Compound  Space group  System  Method  Remark  Harmonic mean of the directional hole effective masses [mₑ]
tetragonal ordered Hf0.5Zr0.5SiO4  I-4m2  (001) biaxial strain, ε = +1.6%  DFT (PBE)  doubtful  2.329